DFT results

Calculations on an O atom (in CHO2; bonded to C, and to Hf of the surface) of reacted HCOOH (split into CHO2 (on Hf) and H (on N)) on amino-functionalized (001) facet of monoclinic-phase HfO2, carrying 3.8 NH2 bridges and 3.8 OH bridges per nm² (adsorption density 0.95 nm⁻²) with r2SCAN ΔSCF on r2SCAN+rVV10 geometries (remark: not checked against measurements; the surface is metastable, as it has a lower form; other products may be lower) yield an O 1s XPS chemical shift referenced to the O atom bonded to C in the free HCOOH molecule of -1.78 eV, an initial-state contribution to the O 1s core-level shift relative to O bonded to C in gas-phase HCOOH of 0.28 eV and an O 1s BE shift due to final-state effects, referenced to O bound to C in HCOOH vapor of -2.06 eV.
Calculations on the aqueous cleavage of the Si-Si bond of SiF-Si at a corner of a ten-atom cage cut from silicon and capped with H, as on a (111) face (a cluster model of silicon) by water (helped by NH3) (explicit solvation by 3 further H2O, 1 mol dm⁻³ etchant, by an associative mechanism) with ωB97M-V/C-PCM//B3LYP-D4 (remark: this method missed its lab check) yield a ΔG of the reactant complex vs. separated reactants (25 °C) of 39.2 kJ mol⁻¹, a Gibbs free energy difference ΔG at 25 °C of transition state 1 (Si-O formation accompanied by H transfer) with respect to the sum of the isolated reactants of 54.1 kJ mol⁻¹, a ΔG(INT1, adduct) at 25 °C relative to separated reactants of 22.0 kJ mol⁻¹, a Gibbs free energy of the second intermediate (bond cleaved, new group on the central atom) relative to the separated reactants at 25 °C of 34.9 kJ mol⁻¹, a G_rel of the 3rd TS (H transfer, T = 25 °C, zero at separated reactants) of 54.8 kJ mol⁻¹ and a G_rel of the product complex (25 °C, reference: infinitely separated reactants) of -55.2 kJ mol⁻¹.